Simulation summary

B1 BaO was studied in r2SCAN, of the electrons alone, at long wavelengths, where its optical birefringence equals 0.000 and its refractive index equals 1.970. In experiments on BaO (Fm-3m), the refractive index is 1.98 (at 589.3 nm, 293 K).
Within r2SCAN, from the optical spectrum, La4Bi3Se (P2/c) is found to have a Drude plasma frequency of 2.91 eV.
The (11-22) surface of Nb2Fe3Al (P63/mmc) was studied in r²SCAN, where its surface energy per unit area equals 2.5 J/m2.
Within r²SCAN, MnAl2Si (manganese aluminum silicide) (P2_1/c) is found to have a density ρ of 3.84 g cm⁻³, a decomposition energy ΔE_d (compound minus competing phases) of 90 meV/atom and an atomization energy per atom of 3.93 eV atom⁻¹.
Within r2SCAN+rVV10, Cu2In2TeS3 (C2) is found to have an E_form of -0.5 eV atom⁻¹.
YPd2Al3 (P6/mmm) was studied in anisotropic Eliashberg theory in r2SCAN, where its superconducting transition temperature from anisotropic Eliashberg theory in r2SCAN, including any correction for spin-orbit coupling equals 0.7 K.
Within HSE06, MnAs2O6 (P-31m) (remark: without scattering by spins) is found to have a lattice contribution to the a-axis thermal conductivity at room temperature (HSE06 + BTE) of 18.08 W/m-K, a lattice thermal conductivity along the b axis at room temperature from the Boltzmann transport equation with HSE06 of 18.08 W/m-K, a lattice part of the thermal conductivity parallel to c at room temperature (Boltzmann transport theory, HSE06 hybrid DFT) of 6.15 W/m-K, a mean lattice contribution to the thermal conductivity at room temperature with all elements monoisotopic (Boltzmann equation, HSE06) of 14.12 W/m-K and a HSE06 BTE lattice thermal conductivity κ_L in the best-conducting direction at room temperature of 18.08 W/m-K.
Within r²SCAN, PdAuSb2 (palladium gold antimonide) (P-3m1) is found to have an E_form of -0.2 eV atom⁻¹.
Within r²SCAN, double perovskite Sr2TmRuO6 (remark: 4f levels left out) is found to have a theoretical direct band gap of 1.24 eV.
Within r2SCAN's bands with HSE06's correction to the gap (with spin-orbit coupling), ZnAlAsS (R3m) (temperature: 900, carriers: electrons, doping: 19) is found to have a theoretical fundamental gap including spin–orbit effects of 2.18 eV.
Within strained cells' levels (r2SCAN, without spin-orbit coupling), AgMgGaTe3 (silver magnesium gallium telluride) (Cm) is found to have an electron deformation potential of 3.4 eV.
Within r²SCAN, TiCrIr2B2 (titanium chromium iridium boride) (P-62m) is found to have a volume per atom of 11 A^3/atom.